TaSiC2(11-20) slab (space group R3m), 9.6 Å film by DFT (PBEsol) (remark: doubtful: it includes the strain energy of another functional's geometry) -> surface formation energy 2.0 J/m^2
Ta2O5 (tantalum(V) oxide) (space group Cmmm), (010) surface plane, 13.1 Å film by r2SCAN meta-GGA -> surface formation energy 0.8 J/m^2
Sn2Ge2C(010) slab (space group Cm), 5.9 Å film by DFT (PBE) -> electron affinity χ 3.9 eV
NiRu(110) slab (space group P4/mmm), 5.4 Å film by vdW-DF-cx -> D(E) averaged from about 0.2 eV below to about 0.2 eV above E_F 1.648 states/eV per atom